Calculated properties

| formula | space group | system | functional | result |
|---|---|---|---|---|
| trigonal Hf3NbC2Si2 | P3m1, trigonal | - | r2SCAN | unit-cell edge length a 3.238 angstrom; cell length c 13.20 angstrom; ρ 9.816 g/cc; average nearest-neighbor distance ⟨dNN⟩ 2.375 angstrom |
| tetragonal ordered SnS0.2Se0.6Te0.2 | I4mm, tetragonal | uniaxially strained by -2% along [001] | PET-OMAD-S (machine-learned potential) | V/N 26.5 Å3/atom |
| ramsdellite TiO2 | Pnma, orthorhombic | uniaxially strained by +1.2% along [001] | PBEsol | ΔE vs. the undeformed cell 0.355 meV atom⁻¹; tension-positive uniaxial stress 0.846 GPa |
| orthorhombic Pd5Ni4 | Immm, orthorhombic | - | EV93 | mean density of states in a window of roughly ±0.2 eV centred on EF 1.482 states/eV per atom; spin polarization around the Fermi energy -79.13 %; largest atomic spin magnetic moment 0.874 Bohr magnetons |